Computed values

With DFT-PBEsol, we obtain for substitutional Ba on the Rb site (Ba_{Rb}) in Rb2NiCl5 [I4mm] (1 out of 8) a M_tot per cell of 3 Bohr magnetons and a largest atomic spin magnetic moment of 0.531 Bohr magnetons.
With DFT (LDA), we obtain for substitutional Pt on the Bi site (Pt_{Bi}) (site 2 of 2) in β-BiTaO4 (1 out of 4) a M_tot per cell of 0.998 Bohr magnetons and a largest atomic spin magnetic moment of 0.468 Bohr magnetons.
Calculations on substitutional Li on the Cu site (Li_{Cu}) (site 2 of 2) in beta-Cu3V2O8 (1 out of 6) with r2SCAN+rVV10 (remark: not the ground state) yield a M_tot per cell of 4 Bohr magnetons and a largest atomic spin magnetic moment of 0.654 Bohr magnetons.
Calculations on N substituting for O (site 1 of 4) in Zn2Si3O8 [C2/m] (1 in 24) with DFT-r2SCAN yield a M_tot per cell of 1 Bohr magnetons and a largest atomic spin magnetic moment of 0.683 Bohr magnetons.
Calculations on Pb substituting for In in NaInSe2 [R-3m] (1 in 7) with DFT-PBEsol (remark: doubtful: the moment doesn't fit the electron count, so bands are partly filled on this k-mesh) yield a M_tot per cell of 0.512 Bohr magnetons and a largest atomic spin magnetic moment of 0.070 Bohr magnetons.
Calculations on Na substituting for Li in K2Li2RhO4 [C2/m] (12.5% Na) with optB88-vdW yield a M_tot per cell of 4 Bohr magnetons and a largest atomic spin magnetic moment of 0.654 Bohr magnetons.
Calculations on substitutional Ni on the Cu site (Ni_{Cu}) (site 1 of 2) in kesterite-type Cu2ZnSnSe4 (1 out of 8) with r2SCAN+rVV10 yield a M_tot per cell of 1.074 Bohr magnetons and a largest atomic spin magnetic moment of 0.893 Bohr magnetons.
With TM, we obtain for substitutional Ta on the Zr site (Ta_{Zr}) in cubic MgZrF6 (1 out of 4) a M_tot per cell of 1 Bohr magnetons and a largest atomic spin magnetic moment of 0.776 Bohr magnetons.
Calculations on substitutional Mg on the Ni site (Mg_{Ni}) (site 3 of 3) in Ba6Ni5O15 [R32] (1 out of 5) with DFT-PBEsol yield a M_tot per cell of 0.000 Bohr magnetons and a largest atomic spin magnetic moment of 0.000 Bohr magnetons.
Calculations on a neutral I vacancy defect (Vac_{I}) (next to 3 K, 2 Na and 1 Tl) in K2NaTlI4 [P2/m] (simulation box of 32 atoms) with optB88-vdW yield a M_tot per cell of 1 Bohr magnetons and a largest atomic spin magnetic moment of 0.454 Bohr magnetons.
With DFT (LDA), we obtain for Cd substituting for Ga (site 2 of 4) in In2Ga4P5As [P3m1] (1 in 16) (remark: doubtful) a M_tot per cell of 0.000 Bohr magnetons and a largest atomic spin magnetic moment of 0.000 Bohr magnetons.
With N12, we obtain for Se substituting for Cl (next to 1 Co) in Cs3CoCl5 [I4/mcm] (1 in 20) a M_tot per cell of 13 Bohr magnetons and a largest atomic spin magnetic moment of 2.415 Bohr magnetons.
With DFT-PBEsol, we obtain for substitutional Zn on the Ga site (Zn_{Ga}) in Sr2ScGaO5 [Cm] (1 out of 4) (remark: doubtful: it relaxed to a cell whose proportions differ from the given one's by over 8%) a M_tot per cell of 0.639 Bohr magnetons and a largest atomic spin magnetic moment of 0.100 Bohr magnetons.
Calculations on substitutional Pb on the Ba site (Pb_{Ba}) in double perovskite Ba2ZnReO6 (1 out of 8) with DFT-r2SCAN yield a M_tot per cell of 4 Bohr magnetons and a largest atomic spin magnetic moment of 0.553 Bohr magnetons.
Calculations on substitutional Bi on the Te site (Bi_{Te}) in Ba2SeTe [R-3m] (1 out of 7) with r2SCAN+D3(BJ)-ATM yield a M_tot per cell of 1 Bohr magnetons and a largest atomic spin magnetic moment of 0.562 Bohr magnetons.
Calculations on substitutional Sc on the Ca site (Sc_{Ca}) in B1 CaO (x_Sc = 6.25%) with DFT-HSE06 (remark: doubtful) yield a M_tot per cell of 0.250 Bohr magnetons and a largest atomic spin magnetic moment of 0.103 Bohr magnetons.